{"formula": "hydroxylated α-Al₂O₃(11̄02) surface with 4.1 terminal and 4.1 bridging OH groups per nm²", "case": "C atom (bonded to 3 H and C; 3.3 Å above the adsorbate-free surface's top heavy atom) of intact adsorbed acetylacetone (enol), adsorption density 0.82 nm⁻²", "xc": "PBEsol ΔSCF on r2SCAN+rVV10 geometries", "remark": "not checked against measurements; at best metastable, as a reacted form is lower", "C 1s BE shift from Hacac vapor (reference atom: C bonded to 3 H and C, heavy-neighbor distance 1.50 Å) [eV]": -0.04}
{"formula": "amorphous SiO₂ bearing 2.1 trimethylsiloxy (OSiMe3) groups and 2.1 OH per nm²", "case": "C atom (in C2H4O; bonded to H, O and C, and to C of the surface) of reacted MeCHO (turned into C3H7O (with CH3 from the slab, on Si)), adsorption density 0.69 nm⁻²", "xc": "HSE06 ΔSCF on r2SCAN+rVV10 geometries", "remark": "not checked against measurements; one small patch, and a learned potential made the glass; the surface is metastable, as it has a lower form; other products may be lower", "core-level C 1s binding-energy shift (relative to C bonded to H, O and C in gaseous MeCHO) [eV]": -2.80}